1. zincblende InP (No. 216), H at an interstitial site, charge 0, spin 1/2, about C3v symmetry, nucleus: P with 4 In at 2.55 to 2.56 Å, 6.49 Å from the atom with the most spin, mean of 3 alike: PBEsol on HSE06 geometries (remark: this charge is never the stable one) spin density integrated over the atom's Voronoi cell 0.019 electrons
2. diamond cubic Si (Fd-3m), Zn on Si's site next to interstitial Ni, charge 0, spin 1, about C3v symmetry, nucleus: Si with 3 Si at 2.34 to 2.36 Å, 1 Ni at 2.49 Å and 1 Zn at 2.51 Å, 2.49 Å from the atom with the most spin, mean of 3 alike: PBEsol on HSE06 geometries (remark: the ground state is unsure; the isotropic part lacks core polarization) isotropic ²⁹Si hyperfine parameter A_iso -31.2 MHz, b(²⁹Si) (A∥ = a + 2b) -9.03 MHz
3. Al2 La1 (No. 227), random vacancies on the Al sublattice, concentration 9% on the aluminum sublattice, 5.9 per 100 sites overall: LDA on PBEsol geometries Fermi-level DOS per atom 0.58 states/(eV atom)
4. Co(CH2CHCH2)(CO)3* → Co(CH2CHCH)(CO)3* + H* on Co/Si-terminated CoSi(100) with 5.1 preadsorbed CH3 per nm², slab area 1.56 × 10⁻¹⁴ cm² per cell: harmonic transition-state theory on RPBE//rev-vdW-DF2 (remark: may be too fast, as any rise to the separated fragments isn't counted; the reactant is unbound in this method, so this means little) lg(k_fwd/s⁻¹) at 200 °C 7.0, lg(k_fwd/s⁻¹) at 300 °C 8.1, lg(k_fwd/s⁻¹) at 400 °C 8.8
5. the gas-phase ligand exchange AlH2(C2H5) + BH3 → AlH3 + BH2CH2CH3: PBE0-D3(BJ)//ωB97X-D3(BJ) (remark: not checked against measurements) 298 K reaction enthalpy -23.4 kJ mol⁻¹
6. amorphous Ga-Zn oxide (Ga:Zn = 5:1), Ga atom (bonded to 4 O at 1.83 to 1.90 Å) (the 2nd highest in coupling of 3 such), defect-free, quenched sample 7: LAK on r²SCAN geometries (remark: such values missed their lab check; a learned potential made the glass) ⁷¹Ga quadrupole coupling constant (C_Q) -13.0 MHz
7. an O vacancy near the interface of SiO2 on relaxed Si0.5Ge0.5(001), 0.1 Å into the Si0.5Ge0.5 from interface 1, total charge 0, reaction: Si-Si + H2 → Si-H + H-Si: r²SCAN + harmonic transition-state theory (remark: one path at one site in one model; the reactants have a lower arrangement; only H's modes are counted; no tunnelling; not checked against measurements) KIE (k_H/k_D) of the forward reaction at 125 °C 3.0, KIE (k_H/k_D) of the forward reaction at 400 °C 2.3
8. fluorinated monoclinic HfO2(-111) surface (18.3 F/nm²), surface F atom (bonded to 2 Hf; 0.4 Å below the adsorbate-free surface's top heavy atom; one of 2 alike) beside adsorbed atomic O, areal coverage of 0.76 per square nanometer: r²SCAN ΔSCF on r²SCAN+rVV10 geometries (remark: its lab check passed, but had no case like this; the surface is metastable, as it has a lower form; a bond of the surface opens) F 1s BE (vs. E_vac of the adsorbate-free surface, one-point calibration to experiment) 692.10 eV
9. hydroxylated monoclinic ZrO2 (-111) with a bridging OH density of 4.5 nm⁻², reaction O-Zr(NEt2)3* + H2O → O-Zr(NEt2)2(OH)* + HNEt2 (co-reactant's ligand exchange; following O-H* + Zr(NEt2)4 → O-Zr(NEt2)3* + HNEt2; the grafted Zr is bonded to two O of the surface), simulation box cross-sectional area: 1.33 nm2: rev-vdW-DF2//r²SCAN+rVV10 (remark: not checked against measurements) adsorption energy E_ads of the reactant (negative = exothermic) -1.15 eV, reaction energy from separated reactants to separated products at the most favorable site found -1.06 eV
10. Si2 Ta1 (No. 180), vanadium-on-Ta substitution: optB86b-vdW on r²SCAN geometries (remark: not checked against measurements) solution energy of V relative to bulk V and bulk Ta 0.20 eV
11. monoclinic Ga2O3, Ag-on-Ga substitution, charge 0, spin 1, on the Ga site with 6 O at a mean 2.00 Å, about Cs symmetry, nucleus: Ga with 6 O at 1.93 to 2.06 Å, 3.08 Å from the atom with the most spin, mean of 2 alike: r²SCAN on HSE06 geometries ⁶⁹Ga quadrupole coupling constant -5.24 MHz, spin density integrated over the atom's Voronoi cell -0.002 electrons
12. clean (110) surface of GaAs, Si atom (in Cl3Si; bonded to 3 Cl, and to Ga of the surface) of the adsorbed product of the step Si2Cl6 → SiCl3* + SiCl3* (SiCl3 = trichlorosilyl), areal coverage of 0.74 per square nanometer: PBEsol ΔSCF on r²SCAN+rVV10 geometries (remark: its lab check passed, but had no case like this; the product may have lower forms) Si 2p3/2 BE (vs. E_vac of the adsorbate-free surface, one-point calibration to experiment) 106.81 eV